Simulation summary

At the HSE06 level, LiCd2GaTe4 (lithium cadmium gallium telluride) in I-42m shows a theoretical Eg of 2.08 eV.
According to r2SCAN+rVV10, Sn2BiF (tin bismuth fluoride) in P4/nmm has an average volume per atom of 23.8 Å³ per atom.
According to r2SCAN+rVV10, PAt3O4 in Cccm has an average volume per atom of 27.8 Å³ per atom.
According to r2SCAN, NiB3 (nickel boride) in Pm-3 has an average volume per atom of 7.7 Å³ per atom.